First-principles data

PBEsol predicts that ScAl2Si2 (space group P-3m1) (remark: without LO-TO splitting) has a top optical phonon of 392 cm-1.
r2SCAN gives LaYTa2O8 (space group C2) (remark: without LO-TO splitting) a top optical phonon of 813 cm-1.
PBEsol predicts that FrLuTe₂ (space group P6₃/mmc) (remark: without LO-TO splitting) has a top optical phonon of 153 cm-1.
BEEF-vdW predicts that SnSeTe (space group P-3m1) (keeping the TiSeTe lattice) (remark: without LO-TO splitting) has a top optical phonon of 251 cm-1.